Calculated properties

ωB97M-V/C-PCM//B3LYP-D4 run on the aqueous cleavage of the Si-H bond of SiH(GeH3)2-H (a cluster model of SiGe) by HF with H3O⁺, 3 further explicit waters, etchant at 1 mol/L, its parts already together, direct path with no adduct (remark: this method missed its lab check; the change with temperature is unreliable) finished: log10(k_Eyring/s⁻¹) per bond at 80 °C with 1 mol/L pre-associated etchant = -5.5
ωB97M-V/C-PCM//B3LYP-D4 run on reaction of H3PO4(aq) with the low-k SiOCH model cluster Si(OSiH3)(OH)2-CH3 that cleaves the Si–C bond, 3 further explicit waters, etchant at 1 mol/L, direct path with no adduct (remark: this method missed its lab check; the change with temperature is unreliable; a lower path may exist) finished: log₁₀(k_TST/s⁻¹) per bond (80 °C, [etchant] = 1 M) = -15.9, log₁₀(k_TST/s⁻¹) per bond (160 °C, [etchant] = 1 M) = -12.6
LC-ωPBE-D3(BJ)/SMD//B3LYP-D4 run on Ge–Ge bond breaking in GeH(OH)2–GeH3 by hydrolysis under acid (H3O⁺) in aqueous medium, a molecular model of germanium, 3 further explicit waters, etchant at 1 mol/L, direct path with no adduct (remark: this method missed its lab check; the change with temperature is unreliable; probably too high, as the hydronium must stay beside the bond; ωB97M-V's barriers for Ge and SiGe are far above those from measured etch rates) finished: log₁₀(k_TST/s⁻¹) per bond (80 °C, [etchant] = 1 M) = -19.9, log₁₀(k_TST/s⁻¹) per bond (160 °C, [etchant] = 1 M) = -16.0
LC-ωPBE-D3(BJ)/SMD//B3LYP-D4 run on attack of aqueous OH⁻ that breaks the Si–Si bond of the Si cluster model SiF3-SiF3, 3 further explicit waters, etchant at 1 mol/L, associative path (remark: this method missed its lab check; the change with temperature is unreliable) finished: log₁₀(k_TST/s⁻¹) per bond (80 °C, [etchant] = 1 M) = 4.2
LC-ωPBE-D3(BJ)/SMD//B3LYP-D4 run on the aqueous cleavage of the Si-O bond of Si(OSiH3)(OH)F-OSiH3 (a cluster model of SiO2) by HF with HCl, 3 further explicit waters, etchant at 1 mol/L, its parts already together, associative path (remark: this method missed its lab check; the change with temperature is unreliable) finished: log10(k_Eyring/s⁻¹) per bond at 80 °C with 1 mol/L pre-associated etchant = 2.9
PBE0-D3(BJ)/SMD//B3LYP-D4 run on cleavage of the Si–Ge bond by aqueous F⁻ in the SiH2(GeH3)-GeH3 cluster model of SiGe, 4 further explicit waters, etchant at 1 mol/L, associative path (remark: this method missed its lab check; the change with temperature is unreliable; ωB97M-V's barriers for Ge and SiGe are far above those from measured etch rates) finished: log₁₀(k_TST/s⁻¹) per bond (80 °C, [etchant] = 1 M) = -1.1
ωB97M-V/C-PCM//B3LYP-D4 run on Si–Si bond-breaking reaction of F⁻ with SiF3-Si(SiH3)2GeH3, a cluster model for SiGe, in water, 3 further explicit waters, etchant at 1 mol/L, associative path (remark: this method missed its lab check; the change with temperature is unreliable; the vibrations don't confirm a saddle) finished: log₁₀(k_TST/s⁻¹) per bond (80 °C, [etchant] = 1 M) = 6.3
ωB97M-V/SMD//B3LYP-D4 run on H2O2/HF-mediated oxidation of the Ge-Ge bond of GeH2(GeH3)-GeH3 (cluster model for Ge) in water, 3 further explicit waters, etchant at 1 mol/L, its parts already together, one-step oxidation (remark: this method missed its lab check; the change with temperature is unreliable; B3LYP-D4 and ωB97M-V disagree, so the saddle may be misplaced; probably too high, as this functional overestimates saddles with a long O-O bond; ωB97M-V's barriers for Ge and SiGe are far above those from measured etch rates) finished: log10(k_Eyring/s⁻¹) per bond at 80 °C with 1 mol/L pre-associated etchant = -13.0
ωB97M-V/C-PCM//B3LYP-D4 run on Ti-O bond scission in Ti(OSiH3)2(OH)-OSiH3 (Ti silicate cluster model) by aqueous HF in the presence of H3O⁺, 3 further explicit waters, etchant at 1 mol/L, its parts already together, a path on which the metal first binds the new group (remark: this method missed its lab check; the change with temperature is unreliable; the metal has fewer neighbors than in many solids, so may react far more easily than its film; the metal may hold too few waters; ωB97M-V's barriers on metals are below measured ones; forms with a further bridge, which can be much lower, were left out) finished: log10(k_Eyring/s⁻¹) per bond at 80 °C with 1 mol/L pre-associated etchant = 7.3
LC-ωPBE-D3(BJ)/SMD//B3LYP-D4 run on cleavage of the W–O bond by H3PO4 in water for the WO2(OH)-OWO2OH cluster model of WO3, no further explicit waters, etchant at 1 mol/L, a path on which the metal first binds the new group (remark: this method missed its lab check; the change with temperature is unreliable; rough, as its top isn't a saddle; the metal has fewer neighbors than in many solids, so may react far more easily than its film; the metal may hold too few waters; ωB97M-V's barriers on metals are below measured ones; forms with a further bridge, which can be much lower, were left out) finished: log₁₀(k_TST/s⁻¹) per bond (80 °C, [etchant] = 1 M) = 8.2, log₁₀(k_TST/s⁻¹) per bond (160 °C, [etchant] = 1 M) = 9.0
PBE0-D3(BJ)/SMD//B3LYP-D4 run on Si–H bond oxidation in SiF3-H by aqueous ClO⁻, 3 further explicit waters, etchant at 1 mol/L, multistep oxidation (remark: this method missed its lab check; the change with temperature is unreliable; only the oxidant's O transfer was searched, and its Cl transfer may be much faster) finished: log₁₀(k_TST/s⁻¹) per bond (80 °C, [etchant] = 1 M) = 5.3
PBE0-D3(BJ)/SMD//B3LYP-D4 run on the aqueous cleavage of the Si-N bond of Si(CH3)(OH)2-NHSiH3 (a cluster model of SiCN) by HF with HCl, 3 further explicit waters, etchant at 1 mol/L, its parts already together, associative path (remark: this method missed its lab check; the change with temperature is unreliable; ωB97M-V's Si-N barriers are far below those from measured etch rates) finished: log10(k_Eyring/s⁻¹) per bond at 80 °C with 1 mol/L pre-associated etchant = 7.1
ωB97M-V/C-PCM//B3LYP-D4 run on Si–H bond breaking in the silicon cluster model Si(SiH3)2(OH)–H by the F⁻ anion and NH4⁺ cation in aqueous solution, 3 further explicit waters, etchant at 1 mol/L, its parts already together, associative path (remark: this method missed its lab check; the change with temperature is unreliable) finished: log10(k_Eyring/s⁻¹) per bond at 80 °C with 1 mol/L pre-associated etchant = 1.5
LC-ωPBE-D3(BJ)/SMD//B3LYP-D4 run on Si-O bond-breaking step in wet etching of SiO2 (modeled by the Si(OSiH3)F2-OSiH3 cluster) by liquid water, 6 further explicit waters, in pure water, associative path (remark: this method missed its lab check; the change with temperature is unreliable) finished: common logarithm of the transition-state theory (TST) rate per bond per second in pure water at 80 °C = 4.5, common logarithm of the transition-state theory (TST) rate per bond per second in pure water at 160 °C = 4.3
ωB97M-V/C-PCM//B3LYP-D4 run on F⁻-induced Si–Si bond scission in the silicon model cluster Si(SiH3)F2–SiH3 in water, 1 further explicit water, etchant at 1 mol/L, associative path (remark: this method missed its lab check; the change with temperature is unreliable; rough, as its top isn't a saddle; with so few waters the barrier may be far off) finished: log₁₀(k_TST/s⁻¹) per bond (80 °C, [etchant] = 1 M) = 3.8
PBE0-D3(BJ)/SMD//B3LYP-D4 run on reaction of the OH⁻ anion with Ti(OH)3–OTi(OH)3 (model compound for TiO2) that cleaves the Ti–O linkage in water, 6 further explicit waters, etchant at 1 mol/L, hydrolysis (remark: this method missed its lab check; the change with temperature is unreliable; the metal has fewer neighbors than in many solids, so may react far more easily than its film; the metal may hold too few waters; ωB97M-V's barriers on metals are below measured ones; forms with a further bridge, which can be much lower, were left out) finished: log₁₀(k_TST/s⁻¹) per bond (80 °C, [etchant] = 1 M) = 6.2